Calculated properties

crystal & space group & system & theory & remark & result \\
\hline
Rb2ClI & P4/mmm & - & DFT (r2SCAN) & - & heat of formation -1.98 eV per atom \\
Al3InNSb3 & R3m, no. 160 & - & rev-vdW-DF2 & - & heat of formation -0.14 eV per atom \\
BiITe & P3m1, no. 156 & sheet, layer count 3 & DFT (LDA) & - & cleavage energy Ecl 0.22 J/m2 \\
Al2AsInP2 (11-20) & P3m1, no. 156 & 8.0 Å thick layer & PBE0@PBE & - & calculated Eg^dir 2.902 eV \\
Si4TiV & C2, no. 5 & Zr_Ti center, 1/6 substitution & DFT (r2SCAN) & - & DOS near EF (about ±0.4 eV) 0.434 states/eV per atom \\
ordered Hf0.5Ti0.5Te2 & - & neutral V_Ti center in a sheet, 36-atom simulation cell & r²SCAN+D3(BJ) & - & vacuum work function 5.16 eV \\
LaO4Sb (010) & Pbcn, no. 60 & 12.9 Å thick layer & DFT (PBEsol) & - & electron affinity 2.56 eV \\
ordered W0.5Mo0.5Te2 & C2/m, no. 12 & - & PET-OMat-S+D3(BJ) (machine-learned potential) & - & heat of formation -0.18 eV per atom \\
BaTl2 (10-11) & P63/mmc, no. 194 & 8.0 Å thick layer & DFT (LDA) & - & DOS near EF (about ±0.2 eV) 0.760 states/eV per atom \\
BaCoNiAs2 & I-4m2 & - & DFT (PBE) & - & heat of formation -0.59 eV per atom \\
AsMnSbTi (11-20) & P3m1, no. 156 & 5.6 Å thick layer & DFT (PBE) & - & calculated bandgap 0.00 eV \\
Hf4Se7Te & Pm & S substituting for Se (site 4 of 7), 1 in 14 & PBE+D3(BJ) & - & substitution energy -0.51 eV \\
cotunnite-type BaH2 (100) & - & 16.6 Å thick layer & DFT (PBEsol) & - & E_vac − E_VBM 4.58 eV \\
Bi2Te3 & R-3m & sheet, 1 layer & DFT (r2SCAN) & doubtful: it includes the strain energy of another functional's geometry & heat of formation -0.25 eV per atom \\
ordered W0.25Mo0.75Te0.25S1.75 & Pm, no. 6 & - & MACE-MPA-0 (machine-learned potential) & doubtful: it includes the strain energy of another functional's geometry & WMo3Te8–WMo3S8 mixing energy (Pm endmembers as reference) -3.549 meV per atom \\
CsCl-type MnPd & - & - & DFT (LDA) & not the ground state; doubtful & ⟨vF⟩ 4.428 10⁵ m/s \\